Hf2TaS3Se3 (R3) was studied in DFT (LDA), where its calculated band gap equals 0.00 eV.

the FeCoSi (10-10) surface (P-62m) (5.1 Å film) was studied in HISS, where its calculated band gap equals 0.00 eV.

the YSc2S3 (10-10) surface (P-3m1) (6.4 Å film) was studied in DFT-r2SCAN, where its calculated band gap equals 0.00 eV.

Within r2SCAN+SOC, the (110) surface of PdCuAl2 (Fm-3m) (8.5 Å film) is found to have a calculated band gap of 0.00 eV.

the ZrTiSn (100) surface (I4/mmm) (7.9 Å film) was studied in GAM, where its calculated band gap equals 0.00 eV.

CoIr3Sb4P4 (P1) was studied in DFT (LDA), where its calculated band gap equals 0.59 eV.

the PbClBr (001) surface (Pnma) (13.7 Å film) was studied in DFT-r2SCAN, where its calculated band gap equals 3.38 eV.

SiCO4 (P1) was studied in DFT-HSE06, where its calculated band gap equals 8.41 eV.